Computed values

(010)-oriented monoclinic Zn₅Au surface (space group P2₁/m), 12.0 Å film by HSE06 → electron work function 3.9 eV
InB4N4P (space group R3m), As substituting for P, 14.3% As by LDA → near-Fermi-level density of states (DOS, window half-width ≈ 0.4 eV) 0.144 states/eV per atom
Ru2PtAg (space group R3m), (11-20) surface, 8.1 Å film by GGA-PBEsol → near-Fermi-level density of states (DOS, window half-width ≈ 0.2 eV) 1.083 states/eV per atom
Sn₂NbS₆, neutral S antisite on the Sn site in a sheet, 27-atom cell by vdW-DF3-opt1 (remark: doubtful) → electron work function 5.7 eV